At the r2SCAN level, a (110) slab of CaY2Ru (about 10 Å thick (on the ordered crystal's own axes), with Sr for the outermost Ca) shows a density of states within about 0.2 eV of the Fermi energy of 0.928 states/eV per atom.

According to HSE06, AgCu4Al3 in P3m1 has a calculated bandgap energy of 0.00 eV.

At the HSE06 level, Hf2InN in R-3m shows a density of states within about 0.4 eV of the Fermi energy of 0.309 states/eV per atom.

At the MS-B86bl level, a neutral C_i center in Sc8Te in P-62m, hexagonal (27-atom cell) shows a density of states within about 0.4 eV of the Fermi energy of 0.975 states/eV per atom.